Computed values

PBEsol (partly with r²SCAN force constants) + T-matrix and Boltzmann transport run on 4H-SiC in #186, point defect Sn_Si, 4H polytype, hexagonal (h) Si site, neutral, averaged over directions (remark: the same calculation in r2SCAN missed its lab check; rough, as it's largely extrapolated to long waves; from a small supercell, whose images affect the defect strongly) finished: lattice part of the thermal conductivity at 300 K with 1 × 10²¹ defects per cm³ = 55.9 W/(m·K)